Calculated properties

biaxially strained (+3.0%) clean Si(001)-(2×1), neutral Al atom on Si's site, 2.51 nm² cell by rev-vdW-DF2//r²SCAN+rVV10 (remark: r2SCAN+rVV10 missed its lab check; a bare dimer is flat rather than buckled in some state; a structure isn't fully relaxed; on this stretched face a flat dimer may be lower; the reference has a trapped carrier, so it depends on that one's depth) => segregation energy from the ninth atomic layer to the top atomic layer (negative if favourable) -1.16 eV, segregation energy from the ninth atomic layer to the third atomic layer (between the dimer rows) (negative if favourable) -0.54 eV, segregation energy from the ninth atomic layer to the fourth atomic layer (between the dimer rows) (negative if favourable) -0.32 eV